According to PBEsol, Mn6NiBi2 (P-62m) (-3% biaxial strain in the (10-10) plane) (remark: doubtful) has a DOS spin polarization near EF of 20.85 %.
At the HSE06+D3 level, C2H3N (Cmc21) (at 3 GPa) shows a me* of 0.97 mₑ.
According to r2SCAN+D3(BJ), Ti2VS4Te2 (P3m1) has a volume of 21.7 Å^3/atom.
At the PBEsol level, K2O (Pnma) shows a heat of formation of -1.05 eV atom⁻¹. As measured, K2O (anti-fluorite, Fm-3m) has a formation enthalpy of -86.4 kcal/mol (298 K).